Within r2SCAN+rVV10, Pb9TiO11 (space group P4) is found to have a theoretical density of 9.11 g cm⁻³, a formation energy with respect to competing phases of 64 meV per atom and a cohesive energy of 4.58 eV per atom.
CaCdIn(OH)S3 (space group P3m1) was studied in HSE06+D3, where its total magnetic moment per atom equals 0.00 μB per atom.
Cs2InRhTe2Se2 (space group P-3m1) was studied in r2SCAN+rVV10, where its total magnetic moment per atom equals 0.00 μB per atom.
TiVO4(OH) (space group P-1) was studied in r2SCAN+U+rVV10, where its theoretical smallest valence-to-conduction band separation at the same k-point equals 2.29 eV.
The (102) surface of CoPdPt2 (space group P4/mmm) was studied in RPBE (remark: on (102), next to Co and Pt), where its RPBE activation energy for O2* dissociation equals 0.10 eV and its DFT-RPBE energy of side-by-side O2 dissociation products equals -2.44 eV.
La4ThSe4S4 (space group I-4) was studied in r2SCAN+rVV10, where its theoretical density equals 5.95 g cm⁻³ and its cohesive energy equals 5.92 eV per atom.
TaFeOsAl (space group F-43m) was studied in r2SCAN, where its G equals 151 GPa and its E equals 381 GPa.
The (001) surface of Pt10As3Te17 (space group P-1) was studied in r2SCAN, where its r2SCAN molecular adsorption energy of H2S equals -0.15 eV.
Within HSE06, TiPtSi (space group F-43m) is found to have a theoretical bandgap energy of 1.68 eV.
Mg2HfTi2CN4 (space group C2/m) was studied in r2SCAN, where its V/N equals 10.4 A^3/atom.
CsNb16V9Cr12Si6Bi2 (space group P-6m2) was studied in r2SCAN, where its total magnetic moment per atom equals 0.00 μB per atom.
CeCmO4 (space group R-3m) was studied in r2SCAN, where its theoretical density equals 9.39 g cm⁻³, its formation energy with respect to competing phases equals 9 meV per atom and its cohesive energy equals 6.55 eV per atom.
Within r2SCAN, CaTh(AsO4)(PO4) (space group I-4m2) is found to have a theoretical density of 5.20 g cm⁻³, a formation energy with respect to competing phases of -14 meV per atom and a cohesive energy of 5.97 eV per atom.
Within r2SCAN, LaMoSbO6 (space group P2_1/c) is found to have a V/N of 15.4 A^3/atom.
Within r2SCAN+rVV10, Ta32Se5S8 (space group C2/m) is found to have a V/N of 17.6 A^3/atom.
Within r2SCAN, L21 Co2VGa is found to have an rms Fermi velocity of 3.59 10⁵ m/s, an ωp (E ∥ a) of 2.81 eV, an ωp,b of 2.81 eV and a plasma frequency ωp along c of 2.81 eV.